Calculated properties

Q: What does r²SCAN ΔSCF on HSE06 geometries give for an O atom (bonded to 4 Hf at 2.17 to 2.22 Å; 3.2 Å from the defect's centre; 2.6 Å into the monoclinic HfO2 from the interface) at an O vacancy (charge +1; spin moment 1 μB; 0.8 Å into the monoclinic HfO2 from the interface) in a stack of interface model of monoclinic HfO$_{2}$(001) on a-SiO$_{2}$ (remark: atoms' shifts narrowly missed their lab check; one small model of the interface; the mean of any spin-split line)?
A: The ΔBE of O 1s (reference: mean line inside monoclinic HfO$_{2}$, defect absent) is 0.37 eV.

Task: estimate the PBEsol on HSE06 geometries result for vanadium (V, which isn't a vacancy) on Si's site in Si2N2O (Cmc21) (charge 0, spin 1/2, about C1 symmetry, nucleus: N with 2 Si at 1.71 to 1.72 Å and 1 V at 1.84 Å, 1.84 Å from the atom with the most spin).
Answer: ¹⁴N isotropic hyperfine coupling constant -6.24 MHz, axial part b of the ¹⁴N hyperfine interaction (A∥ = a$_{iso}$ + 2b) -1.57 MHz and net spin within the atom's Voronoi cell 0.006 electrons

Q: What does PBE0-D3(BJ)/SMD//B3LYP-D4 give for the rupture of the Si–N linkage of Si(NH$_{2}$)(OH)$_{2}$–NHSiH$_{3}$ (a molecular model of silicon nitride) by H$_{3}$PO$_{4}$ and H$_{3}$O⁺ acting together in water (associative mechanism, 3 additional explicit waters, preformed etchant complex at 1 mol/L) (remark: this method missed its lab check; the change with temperature is unreliable; probably overstates the barrier, as another protonated group would leave first; ωB97M-V's Si-N barriers are far below those from measured etch rates)?
A: The log10 of the Eyring rate constant per bond (s⁻¹) at 80 °C and 1 M preassociated etchant is 9.1 and the log10 of the Eyring rate constant per bond (s⁻¹) at 160 °C and 1 M preassociated etchant is 9.7.

Q: What does DFT (r2SCAN) give for cleavage fracture on a (10-10) plane decorated with O_N substitutional defects in TaN (tantalum nitride) (P-6m2, no. 187) (WC-type lattice, O density 2.95 nm⁻² or 1 in 4 primitive plane cells, charge-neutral cell, cut between atomic layers 1.70 Å apart, exposing N on one side and Ta on the other) (remark: r2SCAN probably overstates the clean faces' magnetism)?
A: The unrelaxed separation energy at an opening displacement of 0.25 Å is 0.655 J m⁻², the unrelaxed separation energy at an opening displacement of 0.45 Å is 1.692 J m⁻², the unrelaxed separation energy at an opening displacement of 0.52 Å is 2.092 J m⁻², the unrelaxed separation energy at an opening displacement of 0.65 Å is 2.827 J m⁻², the unrelaxed separation energy at an opening displacement of 0.9 Å is 4.051 J m⁻² and the unrelaxed separation energy at an opening displacement of 1.4 Å is 5.235 J m⁻².

Task: estimate the DFT (r2SCAN) result for Sn_Ti at the (113) twin boundary in C54 TiSi$_{2}$ (A = 0.72 nm² per solute, unit cell set with c > b > a) (remark: not checked against measurements; the fracture surfaces are metastable).
Answer: Rice-Wang change in work of separation per solute atom, solute at its most stable site on either fracture surface (negative if embrittling) -2.50 eV, change in work of separation per area, solute in the most favourable surface site on either side of the fracture -0.56 J m⁻² and free surface segregation energy E$_{seg}$ (bulk TiSi$_{2}$ substitutional reference, solute in its lowest-energy site on either fracture surface, exothermic negative) -4.56 eV

Q: What does PBEsol on HSE06 geometries give for an Ag$_\text{i}$ center in 4H-SiC (P6$_{3}$mc, no. 186) (4H polytype, charge 0, spin 1/2, about Cs symmetry, nucleus: Si with 3 C at 1.79 to 1.96 Å, 1 Ag at 2.15 Å and 3 Si at 2.44 to 2.55 Å, with the most spin) (remark: this charge is never the stable one)?
A: The net spin within the atom's Voronoi cell is 0.273 electrons.

Task: estimate the HSE06 ΔSCF result for a Si atom (bonded to 4 O at 1.59 to 1.63 Å; bonded to the added O; 4.3 Å into the amorphous SiO2 from the interface) at a Si dangling bond (backed by three O) with added OH (charge 0; 4.5 Å into the amorphous SiO2 from the interface) in a stack of SiO2 on Si0.75Ge0.25(110) strained to Si (remark: atoms' shifts narrowly missed their lab check; one small model of the interface; the frozen core made Si's shifts 12% too large in test molecules).
Answer: Si 2p BE shift vs. the same atom without the defect 0.26 eV

Q: What does r²SCAN on r²SCAN+rVV10 geometries give for a surface W atom (bonded to H and 10 W, and to C of the adsorbate; level with the adsorbate-free surface's top heavy atom; one of 3 alike) beside the adsorbed product of the step C5H5* → C5H4* + H* (earlier: Cp is adsorbed alone) on bare W(110) (coverage 0.88 per nm²) (remark: the product may have lower forms)?
A: The Bader atomic charge q(W) in the electronic ground state is 0.10 e, the q$_{Bader}$(W) with the core hole (hole charge included) is -0.47 e and the initial-state ΔBE(W 4f7/2) range across like atoms (max − min) is 0.19 eV.

Q: What does RPBE give for Si (P6$_{3}$/mmc, no. 194) (hexagonal-diamond structure, in tension along [2-1-10], other stresses relaxed)?
A: The true stress at 1% elongation is 1.63 GPa, the true stress at 2.5% elongation is 3.87 GPa, the true stress at 5% elongation is 7.36 GPa, the true stress at 7.5% elongation is 10.3 GPa, the true stress at 10% elongation is 12.8 GPa and the true stress at 12.5% elongation is 14.8 GPa.

Q: What does HSE06 on r²SCAN geometries give for a-SiOₓ, x = 1.5, with a single Y interstitial (ε$_{F}$ = E$_{g}$/2, referenced to the VBM) (remark: not checked against measurements; the glass is a bond-switching model)?
A: The most stable charge state is 1 e.

Q: What does rev-vdW-DF2 give for the band of the C-H stretch of CH3 bonded to N (the highest in wavenumber of 4 such; one mode per cell) at the reacting site after the step Hf(NMe2)4 → Hf(NMe2)3* + NMe2* on Ru(0001) with 0.25 ML of O in hcp hollows, (2×2) (in-plane cell area of 1.0 nm²) (remark: such values missed their lab check in r2SCAN+rVV10; the product may have lower forms)?
A: The ω$_{harm}$ is 3013 cm⁻¹.

Q: What does r²SCAN on PBEsol geometries give for randomly placed Ga atoms on Ir sites in Ir (Fm-3m) (12.0 per 100 lattice sites)?
A: The electronic density of states at the Fermi energy, N(E$_{F}$) is 0.81 states/(eV atom).

Task: estimate the DFT (r2SCAN) result for the Ta$_\text{Hf}$–H$_\text{i}$ complex in monoclinic HfO$_{2}$ (total spin moment of 1 μB in the +1 charge state and 0 μB in the 0 charge state, with a metastable structure in the +1 charge state) (remark: one charge is never the lowest (negative U)).
Answer: configuration-coordinate difference ΔQ between the q = +1 and q = 0 equilibrium geometries 4.90 amu^½ Å and max. atomic displacement, +1/0 0.96 Å

Task: estimate the binary-encounter-Bethe (BEB) theory on Hartree-Fock orbitals with an ωB97M-V threshold result for gaseous Sc(NH2)(OiPr)2 (name: amidodiisopropoxoscandium) (remark: not checked against measurements).
Answer: electron-impact total ionization cross section (TICS) at 10 eV 0.184 Å², electron-impact total ionization cross section (TICS) at 12 eV 0.704 Å², electron-impact total ionization cross section (TICS) at 15 eV 2.55 Å², electron-impact total ionization cross section (TICS) at 20 eV 7.69 Å², electron-impact total ionization cross section (TICS) at 30 eV 15.6 Å² and electron-impact total ionization cross section (TICS) at 50 eV 22.5 Å²

Q: What does binary-encounter-Bethe (BEB) theory on G0W0 levels//ωB97X-D3(BJ) give for gaseous Cr(OAc)3 (name: tris(acetato)chromium) (remark: not checked against measurements)?
A: The electron-impact total ionization cross section (TICS) at 12 eV is 0.319 Å², the electron-impact total ionization cross section (TICS) at 15 eV is 2.16 Å², the electron-impact total ionization cross section (TICS) at 20 eV is 7.25 Å², the electron-impact total ionization cross section (TICS) at 30 eV is 15.6 Å², the electron-impact total ionization cross section (TICS) at 50 eV is 23.7 Å² and the electron-impact total ionization cross section (TICS) at 70 eV is 26.3 Å².

Q: What does ωB97M-V/SMD//B3LYP-D4 give for the Si–Si bond-breaking reaction of NH$_{4}$⁺/F⁻ with SiH$_{2}$F-SiH$_{3}$, a cluster model for silicon, in water (associative mechanism, 3 additional explicit waters, preformed etchant complex at 1 mol/L) (remark: this method missed its lab check)?
A: The activation free energy at 25 °C (largest rise from the reactants or any earlier minimum) is 64.0 kJ mol⁻¹ and the log10 of the Eyring rate constant per bond (s⁻¹) at 25 °C and 1 M preassociated etchant is 1.6.

Q: What does rev-vdW-DF2 give for the reaction RhH(PF3)4(g) + Al(N(CH3)2)3(g) → RhAl(s) + HN(CH3)2(g) + 4 PF3(g) + 2 CH3NCH2(g) + H2(g) (remark: this method missed its lab check, putting depositions too far uphill)?
A: The reaction energy without zero-point or thermal corrections is 2.88 eV, the reaction free energy at 200 °C with each gas at 1 bar is -2.06 eV, the reaction free energy at 300 °C with each gas at 1 bar is -2.97 eV and the reaction free energy at 400 °C with each gas at 1 bar is -3.87 eV.

Q: What does r²SCAN with half a core hole give for an O atom (neighbours Zn at 1.97 Å (which has 5 O), In at 2.05 Å (5 O), In at 2.13 Å (6 O)) in amorphous multicomponent oxide with In, Ga and Zn cations in a mole ratio of 4:1:1 (undefected host, quenched structure no. 7, broadening width 1 eV, energies corrected to reproduce the experimental peak in ZnO) (remark: not checked against measurements; a learned potential made the glass)?
A: The peak absorption cross section at the oxygen K edge (1st peak out of 2) is 1.04 Mb and the oxygen K-edge photoabsorption cross section at peak 2 of 2 is 0.82 Mb.

Task: estimate the RPBE on r²SCAN geometries result for substitutional Pt on the Ni site in amorphous Ni$_{50}$Zr$_{50}$ (average over sites) (remark: not checked against measurements; a learned potential made the glass; only 2 sites gave a value; sites were chosen for an easy hop of the host's atom).
Answer: E$_{bind}$ to an adjacent Ni vacancy (> 0 for attraction) 0.07 eV and activation barrier for a jump into an adjacent vacant Ni site 0.32 eV

Task: estimate the hybrid DFT (HSE06) result for a Ni$_\text{i}$ center in ordered In$_{0.5}$Al$_{0.5}$P (P-4m2, no. 115) (remark: a lower state may be missing; a further charge may be stable; this method missed its lab check).
Answer: highest stable defect charge state 1 e and lowest stable charge state 0.00 e

Q: What does a collision-limit estimate on ωB97M-V//PBE0-D3(BJ) give for the gas-phase reaction WOCl4(NCMe) → WOCl4 + MeCN (NCMe: acetonitrile) (remark: not checked against measurements)?
A: The log10(k∞,max/s⁻¹) at 200 °C is 10.4, the log10(k∞,max/s⁻¹) at 300 °C is 11.6 and the log10(k∞,max/s⁻¹) at 400 °C is 12.5.

Task: estimate the hybrid DFT (HSE06) result for a Ti$_\text{La}$ center in hexagonal La$_{2}$O$_{3}$ (P-3m1, no. 164) (total spin moment of 1 μB in the 0 charge state and 0 μB in the -1 charge state, with a metastable structure in the 0 charge state) (remark: the spin is unsure; a lower electronic state was found; one vibration describes it poorly; such barriers missed their lab check, and real ones can be far lower).
Answer: classical activation energy for electron capture at charge 0, from the CC diagram 0.16 eV and Marcus electron-capture barrier, q = 0 0.07 eV

Q: What does TASK on r²SCAN geometries give for InGaZnO4 (R3m) with Ti on 25% of the Zn sites (3.1×10²¹ cm⁻³) (crystal with Ga and Zn in separate layers, periodic array of neutral dopants, at the undoped r2SCAN lattice, site symmetry m, no spin-orbit coupling) (remark: not checked against measurements; another form is close in energy, and other methods may prefer it; dopant states pin the Fermi level, so the carrier count is an estimate; the valence band edge is ill-defined)?
A: The shift on doping of the fourth-lowest level into which the valence band edge splits (majority spin) is 5.621 eV, the spectral weight of the fourth-lowest level into which the valence band edge splits (majority spin) is 10 %, the shift on doping of the fifth-lowest level into which the valence band edge splits (majority spin) is 5.664 eV and the spectral weight of the fifth-lowest level into which the valence band edge splits (majority spin) is 10 %.

Q: What does r²SCAN with HSE06 band edges give for Fe replacing Dy in bixbyite Dy2O3 (Wyckoff 8a site, 6-fold coordinated by O, mean neighbour distance 2.28 Å) (remark: less sure for a partly filled d or f shell; a charge may not be stable; the host's gap may be too narrow; this method missed its lab check)?
A: The E(-/2-) - E$_{VBM}$ is 5.30 eV and the E$_{CBM}$ - E(-/2-) is 0.16 eV.